Computed values

compound  space group  theory  result
Ca3MgF8  Immm  GGA-PBE  average distance d_avg from Ca to the 6 nearest atoms 2.274 Å
CaMgMn3O8  Cm  r²SCAN  average distance d_avg from Ca to the 6 nearest atoms 2.288 Å; average distance d_avg from Mg to the 6 nearest atoms 2.184 Å
SrCaC2H4O6Cl2  Cm  GGA-PBEsol  average distance d_avg from Ca to the 6 nearest atoms 2.469 Å; average distance d_avg from Sr to the 6 nearest atoms 2.571 Å